formula; symmetry; system; theory; remark; result
Ge; Fd-3m; Mn on Ge's site at the Lomer edge dislocation, Burgers vector 1/2⟨110⟩, line along ⟨110⟩, glide plane (001), core structure: 5/7 ring, one defect per 16.1 Å of line; r²SCAN; "this method missed its lab check in Si; the crystal between the cell's cores is strongly sheared"; binding energy to the dislocation in charge state -2 (positive = attractive) 1.41 eV
clean Re(0001); -; ordered monolayer of the carboxylic acid C9H18O2 (R-COOH → RCOO* + ½ H2, R = octyl), coverage 3.81 molecules nm⁻², 1 per surface cell; rev-vdW-DF2; this kind of calculation missed its lab check; SAM thickness (uncoated surface's top atom to molecules' top atom, H atoms excluded) 9.4 angstrom
aqueous-phase scission of the Si-O linkage by H2PO4⁻ in the Si(OSiH3)(CH3)2-OSiH3 cluster representing an organosilicate low-κ dielectric; -; plus 3 explicit H2O, etchant conc. 1 M, proceeding associatively; r2SCAN-D4/SMD//B3LYP-D4; this method missed its lab check; "Gibbs free energy of association of the separated reactants into the reactant complex at 25 °C 24.5 kJ/mol; ΔG of the adduct intermediate with respect to the separate reactants at 25 °C 79.6 kJ/mol; Gibbs free energy ΔG at 25 °C of the second transition state, in which the Si–O bond breaks and H is transferred, referenced to infinitely separated reactants 79.8 kJ/mol; Gibbs free energy of the product complex relative to the separated reactants at 25 °C 15.1 kJ/mol"
rutile MgF2; P42/mnm; point defect Au_i, growth conditions chosen to minimise the dopant's formation energy, Au chemical potential 0 eV referenced to the element; r2SCAN with HSE06 band edges; "a lower state may be missing; not checked against measurements"; "charge-state +1 formation energy (E_F at the VB maximum) 1.26 eV; charge-state 0 formation energy (E_F at the VB maximum) 7.14 eV; charge-state -1 formation energy (E_F at the VB maximum) 12.79 eV; defect formation energy with E_F halfway between the VBM and CBM 5.99 eV"
amorphous-state HfOF2; -; reaction Hf* + 4 F* + 2 HI(g) → Hf vacancy + HfF2I2(g) + 2 HF(g) at a top Hf atom (originally bonded to 6 F), lateral cell area of 1.39 nm²; HSE06-D3(BJ)//r2SCAN+rVV10; "r2SCAN+rVV10 missed its lab check on which materials etch; one site of one small amorphous model"; energy of the overall reaction per atom removed 2.99 eV
Rh; Fm-3m; free-standing 2.96 nm thick (110) film, 22 atomic layers, 300 K, current along [1-10]; PBEsol + non-self-consistent spin-orbit coupling on rescaled r2SCAN geometries; "not checked against measurements; functionals differ widely on its moments"; "width-normalized ballistic conductance at ΔE_F = -0.2 eV 61.0 G₀/nm; width-normalized ballistic conductance at ΔE_F = -0.1 eV 61.3 G₀/nm; width-normalized ballistic conductance at ΔE_F = +0.1 eV 62.9 G₀/nm; width-normalized ballistic conductance at ΔE_F = +0.2 eV 65.7 G₀/nm"
substrate-free Hf0.5Zr0.5O2 film 2 cation layers thick, cut parallel to the (110) plane of the tetragonal P42/nmc crystal; -; indexed with a 3.6 × 3.6 × 5.2 Å unit cell, Hf and Zr alternating plane by plane, lateral cell vectors relaxed, areas per the as-cut cell, unpassivated faces; HSE06 on r2SCAN+rVV10 geometries; not checked against measurements; energy of the uncleaved crystal above the bulk monoclinic phase (space group P21/c) 124.8 meV per cation
vapor-phase conversion of TaF5 and GeH3 into TaF4 and GeH3F by an abstraction mechanism; -; -; ωB97M-V//ωB97X-D3(BJ); "this method missed its lab check on transition metals' reaction enthalpies; strong spin-orbit coupling is left out"; "H(products) − H(reactants) at 298 K 45.2 kJ/mol; reaction Gibbs energy Δ_rG at 100 °C and 1 bar 40.3 kJ/mol; reaction Gibbs energy Δ_rG at 200 °C and 1 bar 38.9 kJ/mol; reaction Gibbs energy Δ_rG at 300 °C and 1 bar 37.6 kJ/mol; reaction Gibbs energy Δ_rG at 400 °C and 1 bar 36.3 kJ/mol"
wurtzite AlN; -; nearest-neighbor Ca_Al–H_i pair, μ_tot(q = +1) = 1 μB, μ_tot(q = 0) = 0 μB; HSE06; such values missed their lab check; "Franck–Condon shift d_FC in charge state +1, from the geometry of charge state 0 0.68 eV; Huang–Rhys factor in charge state +1, starting from the geometry of charge state 0 12; ħω_eff, charge state q = +1, along the +1/0 configuration coordinate 47 meV; Franck–Condon shift d_FC in charge state 0, from the geometry of charge state +1 0.84 eV; Huang–Rhys factor in charge state 0, starting from the geometry of charge state +1 14; ħω_eff, charge state q = 0, along the +1/0 configuration coordinate 51 meV"
11.6 HCl nm⁻² on initially bare hexagonal La2O3(0001); -; removal of one surface atom as LaCl3(g), lateral cell area of 1.20 nm²; RPBE//r2SCAN+rVV10; "not checked against measurements; a rebuilt layer, which a real surface needn't reach; an upper bound"; E_removal (easiest site found, any ligands from the surface) 1.73 eV
β-Si3N4; P63/m; Si on N's site next to interstitial H, on the N site with 3 Si neighbours at a mean 1.74 Å, net spin 1 μB at charge -1 and 0 μB at charge -2, in a metastable form at charge -1; r²SCAN; "one charge is never the lowest (negative U); the pair isn't bound at some charges"; "mass-weighted atomic displacement between the relaxed -1 and -2 charge states 2.17 amu^½ Å; maximum atomic displacement between charge states -1 and -2 0.41 angstrom"
monoclinic ZrO2; -; point defect Ba_Zr, charge -1, spin 1/2, about C1 symmetry, nucleus: Zr with 7 O at 2.05 to 2.23 Å, 2.19 Å from the atom with the most spin; r2SCAN on HSE06 geometries; "this charge is never the stable one; the isotropic part lacks core polarization; in a test radical the isotropic part was over 25% off the all-electron value"; Zr-91 spin-dipolar hyperfine constant A_dip (A∥ = A_iso + 2A_dip) 0.33 MHz
beryllium and titanium co-doped zinc blende AlN, 12.5 at.% Be and 12.5 at.% Ti on the cation sublattice; -; unstressed, disorder represented by a single Al36Be6Ti6N48 quasirandom cell; r2SCAN+rVV10; -; "effective CN of Al 4.0; mean Al bond length 1.888 angstrom; effective CN of Ti 4.0; mean Ti bond length 1.910 angstrom; effective CN of Be 3.8; mean Be bond length 1.818 angstrom"
the gas-phase ion-pair formation e⁻ + Ta(SiH3)F4 → Ta(SiH3)F3⁺ + F⁻ + e⁻; -; -; CCSD(T)//ωB97X-D3(BJ); not checked against measurements; thermochemical threshold E_th(0 K) 9.90 eV
cassiterite (SnO2); -; point defect Zr_Sn, electrically neutral; PBEsol (partly with r2SCAN force constants) + T-matrix; not checked against measurements; lowest frequency of resonant phonon scattering, identified from phase shifts, sharp or broad 2.5 THz
bare Ta(110); -; "N atom (in NH2; bonded to 2 H, and to 3 Ta of the surface) of the adsorbed product of the step NH3 → NH2* + H* (NH3 dissociates at a bond to H), coverage 0.81 per nm²"; r2SCAN ΔSCF on r2SCAN+rVV10 geometries; the product may have lower forms; E_B(N 1s) (E_F = 0, calibrated to one experimental line) 398.56 eV
thermal ALD of ScSi from sequential ScCl3, SiCl4 and H2 pulses, in that order, on mixed Sc/Si-terminated ScSi(010) (c < a < b axis setting); -; doses: 10 Pa for 2 s then 100 Pa for 10 s then 100 Pa for 10 s, with 5 s purges; a mean-field microkinetic model on RPBE//rev-vdW-DF2 (worse than guessing on published processes); "this model missed its lab check; the model has no silicide that is richer in Si; some by-products' volatility is assumed; saturation is unsure, as dense layers rebuild the surface; no growth of ScSi; that may be false, as this functional puts deposition too far uphill"; "net growth per cycle of scandium at a deposition temperature of 300 °C 0.00 atoms/nm²; net growth per cycle of silicon at a deposition temperature of 300 °C 0.00 atoms/nm²; net growth per cycle of scandium at a deposition temperature of 400 °C -0.071 atoms/nm²; net growth per cycle of silicon at a deposition temperature of 400 °C -0.071 atoms/nm²"
In atom inserted into amorphous Ru37Ta37N26; -; relaxed from the largest voids, site-averaged; r²SCAN; "not checked against measurements; a learned potential made the glass"; heat of solution relative to bulk In 1.84 eV
bilayer of GaSe-type GaInSe2 (Se-Ga-In-Se from the bottom) on SnSe2 in AbC CbbC stacking; -; anion positions in capital letters, lowest plane first, strained to remove the lattice mismatch; HSE06-D3(BJ) on r2SCAN+rVV10 geometries; not checked against measurements; potential step (top vacuum minus bottom vacuum) -245.5 mV
CH3CH(CH3)NCHCNC(CH3)CH3 on the mixed cobalt/silicon-terminated CoSi2 (110) surface; -; -; r2SCAN+rVV10//rev-vdW-DF2; the same calculation in rev-vdW-DF2 missed its lab check; formation energy E_f with respect to gaseous CH4, NH3 and H2 7.12 eV
a-InZnO (In:Zn = 2:1); -; "In atom (bonded to 6 O; 3.80 Å from the defect) at interstitial H (charge -1; as H on metal; nearest metals In at 1.8 Å, In at 1.9 Å, Zn at 2.6 Å, In at 3.2 Å and Zn at 3.5 Å)"; LAK on r2SCAN geometries; "such values missed their lab check, which had only other elements; a learned potential made the glass; usually not the lowest form at this charge"; QCC C_Q for In-115 165 MHz
gas-phase ion-pair formation e⁻ + CoCp(PMe3) → CoCp⁻ + PMe3⁺ + e⁻; -; -; ωB97M-V//ωB97X-D3(BJ); "not checked against measurements; a structure keeps a stray imaginary mode"; thermochemical threshold E_th(0 K) 9.00 eV
InP; F-43m; interstitial Be at the In core of the 30° Shockley partial, Burgers vector 1/6⟨112⟩, line along ⟨110⟩, glide plane (111), core structure: glide set, with its core atoms paired along the line, one defect per 16.7 Å of line; HSE06 on r2SCAN geometries; "the same calculation in r2SCAN missed its lab check in Si; the core shifts or is rebuilt, so it depends on the defects' spacing; includes the potential of a charged line, which depends on the cell"; "defect–dislocation interaction energy, attraction counted as positive, Fermi energy 0.83 eV above the valence band edge 1.07 eV; defect–dislocation interaction energy, attraction counted as positive, Fermi energy 1.33 eV above the valence band edge 1.60 eV"
isolated Na adatom on siloxane-terminated α-quartz SiO2(0001); -; -; transition-state theory on rev-vdW-DF2; "the same calculation in r2SCAN+rVV10 missed its lab check on barriers; the search for paths was incomplete; a saddle lies slightly off the traced path; the prefactor is assumed, and may be tenfold off"; "per-path rate constant for hopping in the lowest-barrier direction at 25 °C 2.3e+10 s⁻¹; per-path rate constant for hopping in the lowest-barrier direction at 100 °C 8.8e+10 s⁻¹; per-path rate constant for hopping in the lowest-barrier direction at 250 °C 4.5e+11 s⁻¹"